First-principles data

When Ba3Ni2O4(PO4)2 [C2/m] is calculated with PBE0, the V/N is 14.0 A^3/atom.
We ran r2SCAN+D4 on monoclinic Br2Se3 [C2/m, #12] and found that its V/N is 35.9 A^3/atom.
When Mn2RhGe2 [Pmma] is calculated with r2SCAN, the V/N is 15.5 A^3/atom.
We ran r2SCAN on cubic ordered Hf0.5Ti0.5Fe2 [F-43m, #216] and found that its V/N is 13.9 A^3/atom.
When rhombohedral B2CaHfO6 [R-3, #148] is calculated with PBE, the V/N is 11.6 A^3/atom.
When hexagonal ordered W0.75Mo0.25C [P-6m2, #187] is calculated with PBE, the V/N is 10.5 A^3/atom.
When cubic I6MnRb2 [Fm-3m, #225] is calculated with PBE, the V/N is 42.1 A^3/atom.
When RuSiS [Pmn21] is calculated with r2SCAN, the V/N is 15.2 A^3/atom.
When hexagonal Ba3NSn [P6_3/mmc, #194] is calculated with r2SCAN+rVV10, the V/N is 33.7 A^3/atom.
When triclinic ordered As2Te0.5Se2.5 [P-1, #2] is calculated with r2SCAN+rVV10, the V/N is 26.9 A^3/atom.
We ran r2SCAN on trigonal O2TeTm2 [P-3m1, #164] and found that its V/N is 18.0 A^3/atom.
We ran r2SCAN+D4 on orthorhombic BrNO2 [Pmmn, #59] and found that its V/N is 20.1 A^3/atom.
We ran r2SCAN on BBi3N [P2] and found that its V/N is 26.1 A^3/atom.
When orthorhombic BFO [Pmc2_1, #26] is calculated with r2SCAN+D4, the V/N is 10.5 A^3/atom.
We ran r2SCAN on ThCr2Si2-type As2BaCo2 and found that its V/N is 19.8 A^3/atom.
We ran PBE on rhombohedral Bi2SnTe4 [R-3m, #166] and found that its V/N is 35.2 A^3/atom.